Computed values

## hexagonal La2O3(0001) hydroxylated to 10.0 OH groups/nm², C atom (in C5H7O2; bonded to O and 2 C; one of 2 alike) of reacted acetylacetone (enol) (split into C5H7O2 (on La) and H (on O)), surface concentration Γ = 0.83 nm⁻²
r2SCAN on r2SCAN+rVV10 geometries results
remark: one of several forms of this termination; the surface is metastable, as it has a lower form; other products may be lower; a little less sure, as it converged slowly
Bader charge of C with the core hole (hole charge included): -0.32 e
Bader electrons gained by the adsorbate upon core-hole creation (overestimates the charge transfer): 0.15

## bare GaN(10-10), C atom (bonded to H, N and C; one of 2 alike) of intact adsorbed pyridine, coverage 1.01 per nm²
PBEsol ΔSCF on r2SCAN+rVV10 geometries results
remark: not checked against measurements; less sure, as electrons probably drifted into a level that the hole pulls down
C 1s binding energy shift with respect to C bonded to H, N and C in pyridine vapor: 0.00 eV